First-principles data

Cl on O's site in amorphous In-Ga-Zn oxide (In:Ga:Zn = 1:3:2), at an O site originally bonded to Ga at 1.84 Å, Zn at 1.98 Å, Ga at 2.01 Å, Zn at 2.16 Å / HISS (remark: a learned potential made the glass; not checked against measurements; one site in one model; a lower form of another sort isn't counted) / O vacancy filling energy relative to ½Cl₂ (q = 0 empty, q = +1 filled, EF at the CBM, negative if exothermic): -0.53 eV / O vacancy filling energy relative to ½Cl₂ (q = +2 empty, q = +1 filled, EF at the CBM, negative if exothermic): -1.06 eV
gas-phase dissociation AlMe(OtBu)⁺ → AlMe + OtBu⁺ (rearranged) / ωB97M-V//ωB97X-D3(BJ) (remark: not checked against measurements) / dissociation energy D_0: 3.05 eV
reaction Rh(cod)Cp(g) + 69/4 O2(g) → Rh(s) + 13 CO2(g) + 17/2 H2O(g), cod: 1,5-cyclooctadiene / optB88-vdW//rev-vdW-DF2 (remark: this method missed its lab check, putting depositions too far uphill) / ΔE_elec of reaction: -71.87 eV / reaction Gibbs energy at 200 °C with all gaseous species at partial pressures of 1 bar: -73.55 eV / reaction Gibbs energy at 300 °C with all gaseous species at partial pressures of 1 bar: -73.99 eV / reaction Gibbs energy at 400 °C with all gaseous species at partial pressures of 1 bar: -74.43 eV
bcc Mo(110) / 4 atomic planes of bcc Ta(110) / CsCl-type NiAl(110) junction, films in order from the bottom, supercell of 6/6/4 surface cells, strained ≤ 2.4% to match, close-packed rows of each film at 0° then 16° to those of the film below / r2SCAN (remark: this method missed its lab check; an idealized interface; a layer is distorted or partly rebuilt) / work of adhesion (between the lower Mo and the Ta): 5.95 J/m² / Wad of the Ta/upper NiAl interface: 3.71 J/m2
clean cobalt (0001) surface, reaction MoO2Cl2 → MoO2Cl* + Cl* at a full inhibitor layer of acetylacetone (enol) (bound by Hacac → C5H7O2* + ½ H2; 2.7 per nm²), cell footprint 1.47 nm² / rev-vdW-DF2//r²SCAN+rVV10 (remark: not checked against measurements) / E(adsorbed products) − E(separated reactants): -0.46 eV
Si(100)-(2×1), with one H on each dimer atom, reaction Si-H* + SiH3(NSi2H6) → Si-SiH3* + disilazane (ligand exchange on a hydrogen-ended surface), 1.18 nm² cell / rev-vdW-DF2//r²SCAN+rVV10 (remark: not checked against measurements) / activation energy from the adsorbed state: 1.51 eV / relative energy of the TS (separated reactants = 0): 1.02 eV / ΔE‡_rev (adsorbed products → TS): 1.16 eV / largest energy rise from any state to any later state along the reaction coordinate, including product desorption: 1.51 eV
bare W(110), (cyclopentadienyl)tris(dimethylamido)hafnium adsorbed on a full inhibitor layer of hexafluoroacetylacetone (enol) (bound by Hhfac → C5HO2F6* + ½ H2; 2.0 per nm²), 1.48 nm² cell / transition-state theory on r²SCAN+rVV10 (remark: not checked against measurements; with estimated vibrations) / Arrhenius activation energy for molecular desorption (250 °C): 0.95 eV / log10 of the prefactor of molecular desorption in s⁻¹ at 250 °C: 19.1 / lg(k_des/s⁻¹), molecular desorption, T = 150 °C: 7.8 / lg(k_des/s⁻¹), molecular desorption, T = 250 °C: 10.0 / lg(k_des/s⁻¹), molecular desorption, T = 350 °C: 11.4
alpha-quartz silica (space group P3₂21, no. 154), Si-site vanadium, charge 0, spin 1/2, about C2 symmetry, nucleus: O with 1 Si at 1.61 Å and 1 V at 1.77 Å, 1.77 Å from the atom with the most spin, mean of 2 alike / r²SCAN on HSE06 geometries (remark: in a test radical the isotropic part was over 25% off the all-electron value) / isotropic part of the ¹⁷O hyperfine tensor: 1.94 MHz / ¹⁷O dipolar hyperfine coupling T (A∥ = a_iso + 2T): -6.28 MHz
reaction SiBr* → Br* + Si* on Si-terminated HfSi(210) (axes b < c < a) / harmonic transition-state theory on rev-vdW-DF2 (remark: this method missed its lab check on barriers) / log10 of the forward rate constant in s⁻¹ at 200 °C: 11.6 / log10 of the forward rate constant in s⁻¹ at 300 °C: 11.8 / log10 of the forward rate constant in s⁻¹ at 400 °C: 11.9 / lg(k_rev/s⁻¹) at 300 °C, site-normalised, unit coverages: 7.8
4-layer stack of BN in Ab Ca Ab Bc stacking, stacking written from the bottom layer up, anion sites capitalized / r²SCAN+rVV10 (remark: not checked against measurements) / binding energy per interface between layers: 21.25 meV Å⁻²
surface-fluorinated monoclinic HfO₂(1̄11) (F coverage: 18.3 atoms/nm²), ligand transfer F* + BBr3 → Br* + BFBr2, which hands Br to a top Hf atom (originally bonded to 5 F and 3 O), simulation cell with a 1.31 nm² cross-section parallel to the surface / RPBE//r²SCAN+rVV10 (remark: not checked against measurements; the starting site has a lower form; the surface is metastable, as it has a lower form) / adsorption energy of the unreacted molecule (negative = exothermic): 0.30 eV / energy change of reaction at infinite separation of reactants and products, using the lowest-energy form of the surface found: 0.03 eV
Sc,W-codoped polar orthorhombic HfO₂ (Pca2₁) with 6.25% Sc and 3.12% W on the cation sites, at zero stress, single quasirandom Hf₂₉Sc₂WO₆₄ supercell without domain walls, tensor axes: 1 long axis, 3 along P (P = 0 in fluorite) / LDA (remark: not checked against measurements) / stiffness tensor element c44: 94 GPa / stiffness tensor element c55: 98 GPa / stiffness tensor element c66: 140 GPa
B-substituted wurtzite AlN (8.33% cation-site substitution), (0001) film, biaxial strain ε = +3%, one Al₄₄B₄N₄₈ quasirandom cell, lowest-lying unconstrained +P to −P path found, 48 f.u. / PBEsol (remark: not checked against measurements) / polarization reversal barrier: 74.0 meV per formula unit
Au₂La (space group P6/mmm, no. 191) / RPBE (remark: the lattice has imaginary phonons at 295 K in one or more functionals) / a: 4.835 Å / length of lattice vector c: 3.777 Å
W at the bcc Mo Σ9 (114)[11̄0] symmetric tilt GB, solute at its minimum-energy site, area per solute 0.84 nm² / r2SCAN / r_min(W–Mo) measured from the solute: 2.69 Å / q_Bader of the W solute: -0.12 e / Voronoi cell volume of the W solute: 15.7 Å^3
baddeleyite (zirconia), Ru_{Zr} center, total magnetic moment 1 μB for q = -1 and 0 μB for q = -2 / HSE06 + one-dimensional multiphonon theory (remark: depends on where the coupling is taken; such values missed their lab check badly, and real capture can be far faster) / direct MPE electron capture cross section at 300 K (initial charge -1): 1.4e-20 cm² / direct MPE electron capture cross section at 150 K (initial charge -1): 3e-21 cm² / direct MPE electron capture cross section at 450 K (initial charge -1): 3e-20 cm² / electron capture coefficient Cn at 300 K by direct multiphonon capture, initial charge state -1: 9.2e-14 cm³/s / apparent activation energy for thermally activated electron capture, from σn(T) near 300 K, capture at charge -1: 0.05 eV
LaF₃(0001) surface, reaction La* + 3 F* + 2 Hacac(g) → La vacancy + LaF(acac)2(g) + 2 HF(g) at a top La atom (originally bonded to 9 F), simulation cell with a 1.33 nm² cross-section parallel to the surface / ωB97M-V//r²SCAN+rVV10 (remark: r2SCAN+rVV10 missed its lab check on which materials etch) / energy of the overall reaction per atom removed: 5.66 eV
amorphous In-Ga-Zn-O (In:Ga:Zn = 5:1:3), O atom (bonded to 2 In and 1 Ga; 2.58 Å from the defect) at interstitial H (charge -1; as H on metal; nearest metals In at 1.8 Å, Ga at 2.0 Å, Ga at 2.6 Å, Zn at 2.8 Å and In at 3.4 Å) / r2SCAN (remark: such values missed their lab check; a learned potential made the glass; usually not the lowest form at this charge) / ¹⁷O C_Q: 6.26 MHz / η (EFG): 0.32
gaseous GeHI, name: iodogermylene / ωB97X-D3(BJ) / harmonic frequency ω_1 (of 3 modes, lowest first): 260 cm-1 / harmonic frequency ω_2 (of 3 modes, lowest first): 699 cm-1 / harmonic frequency ω_3 (of 3 modes, lowest first): 1966 cm-1
amorphous Ga-Zn-O with Ga:Zn = 1:2, 24 Ga atoms, quenched, defect-free, sample ID 1 / LAK on r²SCAN geometries (remark: such values missed their lab check; a learned potential made the glass) / average absolute nuclear quadrupole coupling constant C_Q of ⁷¹Ga across all sites: 14.8 MHz / ⁷¹Ga QCC C_Q (mean magnitude over the 21 atoms with oxygen coordination number 4): 14.7 MHz / ⁷¹Ga QCC C_Q (mean magnitude over the 3 atoms with oxygen coordination number 5): 15.1 MHz
polar orthorhombic (Pca21) ZrO2 with Mg on 3.12% of the cation sites and compensating vacancies on 1.56% of the O sites, (001) film at -1% biaxial strain, one quasi-random Zr31MgO63 cell, single domain, axis 1 the long one and 3 along the polarization as counted from fluorite / r²SCAN+rVV10 (remark: not checked against measurements) / clamped-film piezoelectric coefficient d33,f along the film normal: -2.87 pm/V
gas-phase reaction SnH3(NEt2) → SnH4 + EtN=CHMe / PBE0-D3(BJ) / magnitude of the imaginary frequency at the transition state: 1033 cm-1 / d(C-H) of the breaking bond in the transition state: 1.499 Å / d(Sn-N) of the breaking bond in the transition state: 2.352 Å / transition-state Sn-H bond length (bond being formed): 1.947 Å
heavily doped β-Ga₂O₃ (C2/m) in which Ge occupies 1.67% of the Ga positions (N_Ge = 6.3×10²⁰ cm⁻³), r2SCAN cell dimensions of the dopant-free crystal, periodic neutral dopants on 4-coordinate sites with O ligands, local point group m, spin-orbit effects excluded / r2SCAN (remark: not checked against measurements; another form is close in energy, and other methods may prefer it) / free-electron-to-donor ratio n/ND: 1
MoSi2-type ZnTi₂ / r2SCAN / a: 3.022 Å / length of lattice vector c: 10.562 Å [measured: a = 3.04, c = 10.7 Å (MoSi2 type)]